Calculated properties

Hg2 O4 Si1 in Fddd was studied in LDA, where its cell volume per atom equals 13.3 Å³/atom.

Neutral H in an interstitial position in β′-molybdenum trioxide (calculated in a cell of 32 atoms) was studied in r²SCAN (remark: doubtful), where its theoretical largest energy gap near the Fermi level equals 1.251 eV. When undoped MoO3 (Pnma) is measured, the optical gap is 3.05 eV.

antiferrodistortive strontium titanate was studied in GGA-PBE, where its enthalpy of formation equals -3.14 eV atom⁻¹. As measured, SrTiO3 (Pm-3m) has a formation enthalpy of -1672.4 kJ/mol (298 K).

Within PBE+D3(BJ), Cl substituting for S in Sb2STe2 in R3m (1 in 7) is found to have a substitution energy E_sub of -0.20 eV.

Sb on the Te site (site 2 of 2) in Hg2 Mg2 Se1 Te3 in Pmm2 (8.33% Sb doping) was studied in GGA-PBE, where its unit-cell parameter a equals 4.551 Å, its unit cell dimension b equals 9.213 Å, its unit-cell parameter c equals 6.434 Å, its ⟨d⟩ from the doped site to its 4 NNs equals 2.779 Å and its atomic volume change ΔΩ/Ω_0 equals -0.139 %.

A 2D slab of gallium selenide (GaSe) was studied in HSE, where its ionisation energy equals 5.75 eV.

KS in P-62m was studied in SevenNet-l3i5 (machine-learned potential), where its cell volume per atom equals 31.6 Å³/atom.

Within GGA-PBE, Al1 Ga1 In1 N3 in Imm2 is found to have a theoretical largest energy gap near the Fermi level of 1.244 eV and a theoretical E_gap (HOMO-LUMO) of 1.244 eV.

Within HSE, CsCaBrCl2 in P4/mmm is found to have a theoretical band gap of 6.16 eV.

Within GGA-PBE, the (100) surface of Nb2CN in Imm2 (6.0 Å film) is found to have a work function of 3.97 eV.

A neutral As-on-P antisite in B12AsP in R3m (56-atom cell, from the pure elements) was studied in MACE-MPA-0 (machine-learned potential), where its formation energy E_f equals 0.55 eV.

YHfZrTi in Cm was studied in AM05, where its DOS near E_F (about ±0.4 eV) equals 1.190 states/eV per atom and its ΔE_mix vs. Pmm2 YHfZr2 and Pmm2 YHfTi2 equals -1.119 meV/atom.

Within GGA-PBE, a neutral native Ni interstitial in ilmenite-type nickel titanate (calculated in a cell of 40 atoms) (remark: doubtful) is found to have a net spin magnetisation per cell of 16 Bohr magnetons.

A (010) slab of Al1 As1 Ga2 P2 in Cm (5.9 Å thick film) was studied in GGA-PBE, where its ionisation energy equals 5.37 eV.

Within GGA-PBE, a (11-20) slab of Co1 Mn1 S2 in R-3m (5.3 Å thick film) is found to have a DOS near E_F (about ±0.2 eV) of 0.554 states/eV per atom, a spin polarization near E_F of -38.56 % and a highest spin moment of any atom of 3.733 Bohr magnetons.

Within LDA, a (110) slab of Al1 N2 Sc1 in P4/mmm (12.9 Å thick film) is found to have a CBM depth below vacuum of 2.82 eV.

Zn on the Cu site in Cu1 P1 Sr1 in P63/mmc (1/8 substitution) was studied in GGA-PBEsol, where its unit-cell parameter a equals 4.052 Å, its unit-cell parameter c equals 8.553 Å, its ⟨d⟩ from the doped site to its 3 NNs equals 2.375 Å and its atomic volume change ΔΩ/Ω_0 equals 0.605 %.

Within GGA-PBEsol, a neutral native Mo interstitial in molybdenum phosphide (MoP) in P3m1 (calculated in a cell of 36 atoms) is found to have a DOS near E_F (about ±0.4 eV) of 0.424 states/eV per atom.

Within r²SCAN, Pd substituting for Cu in CaCuP in P63/mmc (1 in 8) is found to have a substitution energy E_sub of -0.51 eV.

Ba2ZrTiO6 in Fm-3m was studied in GGA-PBEsol, where its cell volume per atom equals 13.5 Å³/atom.

Ti on the Cr site in C15 NbCr2 (1/16 substitution) was studied in LDA (remark: doubtful: it includes the strain energy of another functional's geometry), where its substitution energy E_sub equals -0.15 eV.

Cd2 Hg1 Se1 Te2 in P3m1 was studied in GGA-PBEsol, where its softest optical mode frequency at q = 0 (negative if unstable) equals 22.27 cm-1.

Within HSE, a (110) film of BN (about 8 Å thick) is found to have a theoretical band gap of 3.86 eV.

A 2D slab of Cr1 Mn2 O6 was studied in WC, where its work function equals 7.22 eV.

Within AM05, a (0001) slab of Ag2 In3 in P-3m1 (11.7 Å thick film) (remark: doubtful: it includes the strain energy of another functional's geometry) is found to have a specific surface energy of 0.49 J/m^2.

Within SCAN, the (11-20) surface of K2PtSi2 in P-3m1 (8.6 Å film) is found to have an ionisation energy of 3.65 eV.

Within GGA-PBE, Ga substituting for C in zinc-blende GeC in F-43m (1 in 16) is found to have a unit-cell parameter a of 4.678 Å, a ⟨d⟩ from the doped site to its 4 NNs of 2.267 Å and an atomic volume change ΔΩ/Ω_0 of 4.837 %.

A (0001) film of FeCo2 (about 12 Å thick ({111} on the underlying cubic axes), with Pd for the outermost Co) was studied in GGA-PBE, where its work function equals 4.82 eV.

Within GGA-PBEsol, a neutral native O interstitial in F6 O4 Pb1 Zr3 in Fm-3m (calculated in a cell of 28 atoms) is found to have a largest displacement of a host atom of 0.162 Å.

Within HSE, a (100) slab of Al3 P1 Sb2 in I-4m2 (8.5 Å thick film) is found to have a theoretical direct gap E_g,dir of 1.560 eV.

The (10-10) surface of hexagonal diamond Si in P63/mmc (10.0 Å film, hydrogen-capped) was studied in GGA-PBEsol, where its CBM depth below vacuum equals 3.81 eV.

umangite (Cu3Se2) was studied in GGA-PBEsol, where its enthalpy of formation equals -0.14 eV atom⁻¹. Experimentally, it has a formation enthalpy of -96.8 kJ/mol (298 K).